DFT results

At the r2SCAN+U shifted to the HSE06 gap level, tetragonal rubidium sodium manganese fluoride (Rb2NaMnF6) (I4/mmm) shows a threshold energy for direct absorption of 1 per micrometer of 3.60 eV, a theoretical blueshift of the absorption onset from the bandgap of 0.08 eV, a threshold energy for direct absorption of 10 per micrometer of 6.95 eV, an α_direct at λ = 589 nm of 0.00 per μm and an ideal solar conversion efficiency of a 0.5 micron thick PV cell without phonon-assisted absorption of 0.7 %.

According to r2SCAN+rVV10 shifted to the HSE06 gap, trigonal sodium calcium scandium bromide (NaCaScBr6) (P-31c) has a threshold energy for direct absorption of 1 per micrometer of 4.61 eV, a theoretical blueshift of the absorption onset from the bandgap of 0.12 eV, a threshold energy for direct absorption of 10 per micrometer of 4.68 eV, an α_direct at λ = 589 nm of 0.00 per μm and an ideal solar conversion efficiency of a 0.5 micron thick PV cell without phonon-assisted absorption of 0.0 %.

At the r2SCAN+rVV10 shifted to the HSE06 gap level, monoclinic C10H18O2 (P2_1) shows a threshold energy for direct absorption of 1 per micrometer of 5.52 eV, a theoretical blueshift of the absorption onset from the bandgap of 0.09 eV, a threshold energy for direct absorption of 10 per micrometer of 6.91 eV, an α_direct at λ = 589 nm of 0.00 per μm and an ideal solar conversion efficiency of a 0.5 micron thick PV cell without phonon-assisted absorption of 0.0 %.

At the r2SCAN shifted to the HSE06 gap level, trigonal rubidium samarium vanadium oxide (Rb3SmV2O8) (P-3m1) (remark: 4f levels left out) shows a threshold energy for direct absorption of 1 per micrometer of 5.08 eV, a theoretical blueshift of the absorption onset from the bandgap of 0.11 eV, a threshold energy for direct absorption of 10 per micrometer of 5.37 eV, an α_direct at λ = 589 nm of 0.00 per μm and an ideal solar conversion efficiency of a 0.5 micron thick PV cell without phonon-assisted absorption of 0.0 %.

At the r2SCAN shifted to the HSE06 gap level, orthorhombic yttrium silver fluoride (YAgF4) (Pnma) shows a threshold energy for direct absorption of 1 per micrometer of 5.21 eV, a theoretical blueshift of the absorption onset from the bandgap of 0.82 eV, a threshold energy for direct absorption of 10 per micrometer of 7.35 eV, an α_direct at λ = 589 nm of 0.00 per μm and an ideal solar conversion efficiency of a 0.5 micron thick PV cell without phonon-assisted absorption of 0.0 %.

At the r2SCAN+rVV10 shifted to the HSE06 gap level, triclinic C13H16N4O2 (P-1) shows a threshold energy for direct absorption of 1 per micrometer of 3.67 eV, a theoretical blueshift of the absorption onset from the bandgap of 0.06 eV, a threshold energy for direct absorption of 10 per micrometer of 3.74 eV, an α_direct at λ = 589 nm of 0.00 per μm and an ideal solar conversion efficiency of a 0.5 micron thick PV cell without phonon-assisted absorption of 0.7 %.

According to r2SCAN shifted to the HSE06 gap, monoclinic Rb2ZnC2O6 (C2/m) has a threshold energy for direct absorption of 1 per micrometer of 5.49 eV, a theoretical blueshift of the absorption onset from the bandgap of 0.66 eV, a threshold energy for direct absorption of 10 per micrometer of 6.97 eV, an α_direct at λ = 589 nm of 0.00 per μm and an ideal solar conversion efficiency of a 0.5 micron thick PV cell without phonon-assisted absorption of 0.0 %.

At the r2SCAN+rVV10 shifted to the HSE06 gap level, C30H30Gd2N2O16 (P-1) shows a threshold energy for direct absorption of 1 per micrometer of 4.45 eV, a theoretical blueshift of the absorption onset from the bandgap of 0.03 eV, a threshold energy for direct absorption of 10 per micrometer of 4.81 eV, an α_direct at λ = 589 nm of 0.00 per μm and an ideal solar conversion efficiency of a 0.5 micron thick PV cell without phonon-assisted absorption of 0.0 %.

According to r2SCAN+rVV10 shifted to the HSE06 gap, orthorhombic La2OSe2 (Cmc2_1) has a threshold energy for direct absorption of 1 per micrometer of 3.01 eV, a theoretical blueshift of the absorption onset from the bandgap of 0.24 eV, a threshold energy for direct absorption of 10 per micrometer of 3.40 eV, an α_direct at λ = 589 nm of 0.00 per μm and an ideal solar conversion efficiency of a 0.5 micron thick PV cell without phonon-assisted absorption of 4.0 %.

At the r2SCAN shifted to the HSE06 gap level, orthorhombic KGeH3 (Pnma) shows a threshold energy for direct absorption of 1 per micrometer of 3.79 eV, a theoretical blueshift of the absorption onset from the bandgap of 0.05 eV, a threshold energy for direct absorption of 10 per micrometer of 3.92 eV, an α_direct at λ = 589 nm of 0.00 per μm and an ideal solar conversion efficiency of a 0.5 micron thick PV cell without phonon-assisted absorption of 0.3 %.

At the r2SCAN shifted to the HSE06 gap level, tetragonal sodium gadolinium copper fluoride (NaGdCu2F8) (I422) shows a threshold energy for direct absorption of 1 per micrometer of 5.72 eV, a theoretical blueshift of the absorption onset from the bandgap of 0.46 eV, a threshold energy for direct absorption of 10 per micrometer of 7.52 eV, an α_direct at λ = 589 nm of 0.00 per μm and an ideal solar conversion efficiency of a 0.5 micron thick PV cell without phonon-assisted absorption of 0.0 %.

According to r2SCAN+rVV10 shifted to the HSE06 gap, monoclinic C10H18O5 (C2) has a threshold energy for direct absorption of 1 per micrometer of 7.28 eV, a theoretical blueshift of the absorption onset from the bandgap of 0.57 eV, a threshold energy for direct absorption of 10 per micrometer of 7.99 eV, an α_direct at λ = 589 nm of 0.00 per μm and an ideal solar conversion efficiency of a 0.5 micron thick PV cell without phonon-assisted absorption of 0.0 %.

At the r2SCAN shifted to the HSE06 gap level, monoclinic Pb2CuP2O8 (C2/m) shows a threshold energy for direct absorption of 1 per micrometer of 4.07 eV, a theoretical blueshift of the absorption onset from the bandgap of 0.05 eV, a threshold energy for direct absorption of 10 per micrometer of 4.07 eV, an α_direct at λ = 589 nm of 0.00 per μm and an ideal solar conversion efficiency of a 0.5 micron thick PV cell without phonon-assisted absorption of 0.0 %.

At the r2SCAN shifted to the HSE06 gap level, triclinic rubidium beryllium oxide (Rb6Be8O11) (P-1) shows a threshold energy for direct absorption of 1 per micrometer of 4.76 eV, a theoretical blueshift of the absorption onset from the bandgap of 0.35 eV, a threshold energy for direct absorption of 10 per micrometer of 6.71 eV, an α_direct at λ = 589 nm of 0.00 per μm and an ideal solar conversion efficiency of a 0.5 micron thick PV cell without phonon-assisted absorption of 0.0 %.

According to r2SCAN+U+rVV10 shifted to the HSE06 gap, CsNaCoCl4 (P21/m) has a threshold energy for direct absorption of 1 per micrometer of 4.74 eV, a theoretical blueshift of the absorption onset from the bandgap of 0.03 eV, a threshold energy for direct absorption of 10 per micrometer of 5.68 eV, an α_direct at λ = 589 nm of 0.00 per μm and an ideal solar conversion efficiency of a 0.5 micron thick PV cell without phonon-assisted absorption of 0.0 %.

According to r2SCAN+rVV10 shifted to the HSE06 gap, triclinic K3Gd(C2O4)3·3H2O (P-1) has a threshold energy for direct absorption of 1 per micrometer of 5.22 eV, a theoretical blueshift of the absorption onset from the bandgap of 0.32 eV, a threshold energy for direct absorption of 10 per micrometer of 6.33 eV, an α_direct at λ = 589 nm of 0.00 per μm and an ideal solar conversion efficiency of a 0.5 micron thick PV cell without phonon-assisted absorption of 0.0 %.